First-principles data

According to SCAN, cubic perovskite LaAlO3 has a calculated band gap of 4.0 eV. As measured, LaAlO3 (amorphous) has a band gap of 5.6 eV. At the PBE+D3 level, CdI2-type MgBr2 (P-3m1) shows a static dielectric constant κ of 6. At the DFT (LDA) level, Sn4S2TeSe (Pm) shows a conduction-band effective mass of 0.34 m_0. According to DFT-PBEsol, TaNbO4 (Pmmm) (-0.5% uniaxial strain along [010]) has a calculated band gap of 0.0 eV. According to DFT-PBE, CrCdSTe (P3m1) has a calculated band gap of 0.0 eV. At the DFT-r2SCAN level, Ca2H3AsO6 (P-62m) shows a static dielectric constant κ of 27. According to MACE-MPA-0 (machine-learned potential), the nickel aluminum germanide Ni7Al2Ge2 (P-6m2) ((0001)-plane biaxial strain: -0.75%) has an atomic volume of 12 Å^3/atom. According to DFT-PBE, InGa3Al2N6 (P-4m2) has a formation energy of -0.6 eV per atom. According to PBE+D3(BJ), Pt2SSe3 (Cm) (-0.8% biaxial strain in the (100) plane) has a length of lattice vector a of 11.60 Å, a cell length b of 3.693 Å, a cell parameter along the c axis of 6.397 Å, a calculated density of 9.573 g/cc, a ⟨dNN⟩ of 2.463 Å and a d_min(S–first shell) of 2.410 Å. At the PET-OMat-S (machine-learned potential) level, Ba3Fe2O6 (I4/mmm) shows a bulk elastic modulus of 92 GPa. At the DFT-r2SCAN level, Ta2Nb3C5 (R-3m) shows a formation energy of -0.7 eV per atom. According to MACE-MPA-0 (machine-learned potential), the beryllium zinc sulfide BeZnS2 (P3m1) has an elastic tensor component C44 of 32.15 GPa. According to DFT-PBE, Cs2TeSe2 (Cmc21) (uniaxially strained by +1.6% along [010]) has a d_max from Cs to its first coordination shell of 4.271 Å and a mean transverse strain ε_trans of -0.471 %. At the PET-OMAD-S (machine-learned potential) level, Cu2GaBS4 (I-4) shows a formation energy of -0.5 eV per atom. According to DFT-PBEsol, the gallium aluminum phosphide GaAlP2 (Cm) has a minimum optical phonon frequency ω_min at the Γ point (imaginary modes negative) of 82.29 1/cm, a mean high-frequency relative permittivity of 9.427 and a long-wavelength refractive index n∞ averaged over polarisation directions of 3.070. At the SevenNet-l3i5+D3(BJ) (machine-learned potential) level, SbScSe2Te (R3m) shows a shear modulus (VRH average) of 15.37 GPa, a polycrystalline Young's modulus (Hill) of 40.63 GPa, an elastic tensor component C11 of 64.01 GPa, an elastic tensor component C12 of 26.39 GPa, an elastic tensor component C13 of 28.61 GPa and an elastic tensor component C33 of 49.57 GPa.